First-principles data

FePt8 in I4/mmm, tetragonal | MEAM (force field) | single-crystal elastic constant C44 85.73 GPa | Poisson's ratio ν_H in the Hill approximation 0.384 | speed of sound (longitudinal, polycrystalline) 4.268 km/s | transverse acoustic velocity v_T in polycrystalline form 1.850 km/s | θ_D^el 254.0 K
Ni4Si in I4/m, tetragonal, Zn replacing Ni, 4.17% Zn doping | PBEsol | density of states N(E) averaged over approximately E_F ± 0.4 eV 1.054 states/eV per atom
SrZn5 in P6/mmm, hexagonal | r²SCAN | unit cell dimension a 5.474 Å | c lattice constant 4.207 Å [measured: a = 5.549, c = 4.283 Å (D2d)]
GdInO3 in P63cm, N substituting for O (site 4 of 4), 1 in 18 | r²SCAN | ΔE_sub 5.39 eV